First-principles data

Within HSE06 hybrid DFT, the neutral Ni vacancy (VNi) (site 1 of 5) in monoclinic Ni$_7$Sn$_8$ (space group P2/m, no. 10) (Ni-rich limit, 30-atom supercell) (remark: doubtful: it includes the strain energy of another functional's geometry) is found to have an E$_{form}$ of 0.61 eV.
Within HSE06 hybrid DFT, the neutral P vacancy (VP) in rhombohedral La$_8$As$_3$P$_3$N (space group R$\bar{3}$m, no. 166) (30-atom cell, chemical potentials of the pure elements) (remark: doubtful: it includes the strain energy of another functional's geometry) is found to have an E$_{form}$ of 3.68 eV.
Within SevenNet-0 (machine-learned potential), Gd incorporated on the Nb sublattice (GdNb) in A15 niobium-germanium (on 1 of 24 sublattice sites) is found to have a substitutional energy of 0.78 eV.
A (110)-oriented film of V$_5$Cr$_3$ (approximately 8 Å thick) was studied in r2SCAN meta-GGA, where its E$_{vac}$ − E$_F$ equals 4.84 eV.
Within r2SCAN meta-GGA, trigonal Sr$_3$Ga$_3$Ge$_2$TaO$_{14}$ (space group P321, no. 150) is found to have a lattice parameter a of 8.396 angstrom and a lattice constant c of 5.117 angstrom.
Within AM05, a (0 1 0)-oriented monoclinic BaScCuSe$_3$ surface (space group P2$_1$/m, no. 11) (thickness t = 4.0 Å) (remark: doubtful: it includes the strain energy of another functional's geometry) is found to have a surface energy per unit area of 0.46 J/m².
A neutral Os vacancy in NbOsSb (space group F-43m) (24-atom cell) was studied in MS1 (remark: doubtful: the moment doesn't fit the electron count, so bands are partly filled on this k-mesh), where its net μ$_{spin}$ per cell equals 0.889 μB and its largest local magnetic moment (spin contribution) equals 0.158 μB.
Within MS-PBEl, a sheet of Te2As2S (space group R-3m) (3 layers) is found to have an electron affinity (EA) of 3.95 eV.